Computed values

Within r2SCAN+rVV10, NaCl-type AlN with 25% Be and 25% Si substitution on the cation sublattice (stress-free, one quasi-random Al24Be12Si12N48 cell) is found to have a N effective coordination number of 5.1 and a d_mean(N), bond length of 1.917 Å.

Within r2SCAN+rVV10, layered hexagonal (held flat) GaN with Sr on 4.17% of the cation sites and Hf on 4.17% of the cation sites (stress-free, one quasi-random Ga44Sr2Hf2N48 cell) is found to have a N effective coordination number of 3.5 and a d_mean(N), bond length of 1.957 Å.